{"formula": "ordered Zr0.25Ti0.75Si", "sg": "Pm, No. 6", "case": "neutral titanium vacancy defect (VTi) (site 2 of 3), 32-atom host supercell, chemical potentials taken from the elemental phases", "xc": "GGA-PBE", "formation enthalpy [eV]": 3.10}
{"formula": "ordered ZnS0.5Se0.5", "sg": "Cm, No. 8", "case": "neutral zinc vacancy defect (VZn) (site 1 of 6), 36-atom host supercell, chemical potentials taken from the elemental phases", "xc": "SevenNet-0 (machine-learned potential)", "formation enthalpy [eV]": 2.31}
{"formula": "ordered Cd0.75Zn0.25Te", "sg": "P-43m, No. 215", "case": "neutral cadmium-on-zinc antisite (CdZn), 32-atom host supercell, chemical potentials taken from the elemental phases", "xc": "GGA-PBEsol", "formation enthalpy [eV]": 0.02}
{"formula": "CsRbGe2Br6", "sg": "Pm", "case": "neutral Ge interstitial, 30-atom cell, from the pure elements", "xc": "AM05", "remark": "doubtful: it includes the strain energy of another functional's geometry", "formation enthalpy [eV]": 1.48}
{"formula": "Pb2Ge5Si5", "sg": "P3m1", "case": "neutral Si vacancy (site 3 of 5), 36-atom cell, from the pure elements", "xc": "TPSS", "remark": "doubtful: it includes the strain energy of another functional's geometry", "formation enthalpy [eV]": 2.51}
{"formula": "NbP (niobium phosphide)", "sg": "I41md, No. 109", "case": "neutral niobium vacancy defect (VNb), P-rich limit, 36-atom supercell", "xc": "r2SCAN+SOC", "remark": "doubtful: it includes the strain energy of another functional's geometry", "formation enthalpy [eV]": 2.49}
{"formula": "cubic Li3Bi", "sg": "Fm-3m", "case": "neutral Li vacancy (next to 4 Bi and 4 Li), 32-atom cell, Li-rich", "xc": "GGA-PBEsol", "remark": "doubtful", "formation enthalpy [eV]": 1.13}
{"formula": "CaGa2P2", "sg": "P63/mmc", "case": "neutral Ca interstitial, 30-atom cell, from the pure elements", "xc": "PET-OMat-S (machine-learned potential)", "formation enthalpy [eV]": 0.41}
{"formula": "In3NAs2", "sg": "P3m1", "case": "neutral N-on-As antisite (site 2 of 2), 24-atom cell, from the pure elements", "xc": "DFT-LDA", "formation enthalpy [eV]": 0.44}
{"formula": "ordered Ge1.5Si1.5N4", "sg": "Imm2, No. 44", "case": "neutral silicon vacancy defect (VSi) (4-fold site), 28-atom host supercell, chemical potentials taken from the elemental phases", "xc": "GGA-PBE", "formation enthalpy [eV]": 8.52}
{"formula": "β-cobalt aluminide", "case": "neutral cobalt-on-aluminum antisite (CoAl), Co-rich limit, 32-atom supercell", "xc": "GGA-PBEsol", "formation enthalpy [eV]": 0.79}
{"formula": "PtPd2", "sg": "P-3m1, No. 164", "case": "neutral platinum vacancy defect (VPt), Pd-rich limit, 24-atom supercell", "xc": "PBE+D3(BJ)-ATM", "formation enthalpy [eV]": 1.30}
{"formula": "Ga2AlP2As", "sg": "P3m1, No. 156", "case": "neutral arsenic-on-gallium antisite (AsGa) (next to 3 As and 1 P), 24-atom host supercell, chemical potentials taken from the elemental phases", "xc": "PET-OMat-S+D3(BJ) (machine-learned potential)", "formation enthalpy [eV]": 2.08}
{"formula": "Bi2Sb2Te5Se", "sg": "P1", "case": "neutral Sb vacancy (site 2 of 2), 30-atom cell, from the pure elements", "xc": "SevenNet-0 (machine-learned potential)", "formation enthalpy [eV]": 0.81}
{"formula": "tetragonal copper cadmium germanium selenide", "case": "neutral germanium-on-copper antisite (GeCu), 32-atom host supercell, chemical potentials taken from the elemental phases", "xc": "MACE-MPA-0 (machine-learned potential)", "formation enthalpy [eV]": 1.22}
{"formula": "GaSe (gallium selenide)", "case": "neutral gallium-on-selenium antisite (GaSe) in a sheet, Se-rich limit, 36-atom supercell", "xc": "GGA-PBEsol", "formation enthalpy [eV]": 4.20}